According to PBEsol, a cation-initiated In4PAs3-on-Al3GaSb4 heterostructure containing Ge–Ge atom pairs, with the substrate under −1% strain has a size of the barrier's strain of 0.833 %.